{"compound": "Hg₈S₃Se₄Te", "space_group": "P4/mmm", "method": "GGA-PBEsol", "reflectance (589 nm) [%]": 43.56, "real refractive index (589 nm)": 3.955, "optical extinction coefficient at a wavelength of 589 nm": 1.864, "real refractive index (193 nm)": 1.087, "optical extinction coefficient at a wavelength of 193 nm": 1.479}
{"compound": "SnGeO₃", "space_group": "R-3", "system": "+2% axial strain in the [11-20] direction", "method": "rev-vdW-DF2", "harmonic average of the effective mass of holes over crystal directions [m_0]": 0.614, "strain energy Es [meV/atom]": 2.804, "uniaxial tensile stress (negative in compression) [GPa]": 3.120}
{"compound": "ZrNi₂Si₂", "space_group": "I4/mmm", "system": "(100) in-plane biaxial strain of +2%, no out-of-plane cell relaxation", "method": "r2SCAN+SOC", "near-Fermi-level density of states (DOS, window half-width ≈ 0.2 eV) [states/eV per atom]": 0.580}
{"compound": "C₂₀H₁₄N₂", "space_group": "P-1", "system": "pressure: 2 GPa", "method": "DFT-LDA", "theoretical VBM–CBM gap [eV]": 1.9}